Computed values

* FeSb₄ (C2, #5), Ru_{Fe}, substitution level 1/6: r²SCAN substitutional energy -1.2 eV
* D022 NbPd₃ (I4/mmm, #139), Cd_{Pd} (site 1 of 2), substitution level 1/27: GGA-PBEsol substitutional energy 0.8 eV
* Fr₃Bi, (110) thin film, about 10 Å thick, with cesium in place of the outermost francium: GGA-PBEsol density of states N(E) averaged over approximately EF ± 0.2 eV 0.655 states/eV per atom
* CaCu₂Al (R3m, #160): r²SCAN V/N 20 Å³/atom
* NbMoCo₄ (P6̄m2, #187), Ir_{Co} (site 2 of 3), substitution level 1/24: r²SCAN (remark: doubtful: the cells may be in different spin or electronic states, so their differences needn't come from the stated change) density of states N(E) averaged over approximately EF ± 0.4 eV 1.060 states/eV per atom
* TiW3 (R-3m), (0001) surface, 4.6 Å film: EAM (force field) surface energy γ 2.8 J/m2
* cadmium monoxide (CdO) (P3m1, #156), Al_{Cd} (site 2 of 6), substitution level 1/24: BEEF-vdW (remark: doubtful: it includes the strain energy of another functional's geometry) substitutional energy -4.6 eV
* Ba3MgY3Se8 (R-3m), neutral Mg-on-Se antisite (6-fold site), 30-atom cell: r²SCAN+SOC density of states N(E) averaged over approximately EF ± 0.4 eV 0.313 states/eV per atom
* Rb2CdF2Cl2, (100) film, about 9 Å thick (on the ordered crystal's own axes), with Cu for the outermost Cd: HSE06 electron affinity 4.0 eV
* MoNi₄ (C2/m, #12): r²SCAN B0 214 GPa
* orthorhombic europous iodide(010) surface (Pbca, #61), 14.8-Å-thick slab: r²SCAN highest spin moment of any atom 6.982 μ_B
* Pd₈Te, (110) thin film, thickness ≈ 12 Å: HISS (remark: doubtful: this k-mesh is coarse for a metal) workfunction 5.0 eV